Q: What does r²SCAN+rVV10 give for Cs$_{4}$Cu$_{3}$NiAs$_{4}$ [P1] (remark: doubtful: it includes the strain energy of another functional's geometry)?
A: The energy of mixing ΔE$_{mix}$ (reference states: CsCuAs and CsNiAs, both in space group C2/m) is -1.888 meV per atom.